Calculated properties

Task: estimate the transition-state theory on PBEsol with r2SCAN+rVV10's prefactor result for one Hf adatom at the A step of Ir(111), the step with a square microfacet (remark: the same calculation in r2SCAN+rVV10 missed its lab check on barriers).
Answer: terrace diffusion hop rate per path at 25 °C 59000 s⁻¹, terrace diffusion hop rate per path at 100 °C 1.9e+06 s⁻¹, terrace diffusion hop rate per path at 250 °C 1e+08 s⁻¹ and terrace diffusion hop rate per path at 400 °C 9.5e+08 s⁻¹

Task: estimate the rev-vdW-DF2 result for an ordered monolayer of the amine C12H27N (R-NH2 → RNH2*, R = dodecyl) on bare RuO2(110) (3.4 molecules per nm², 2 per cell) (remark: this kind of calculation missed its lab check; r2SCAN+rVV10's magnetism here may be an artefact; such changes were mostly too negative; without spin, though the layer may be magnetic).
Answer: work function difference (coated minus uncoated) -1.91 eV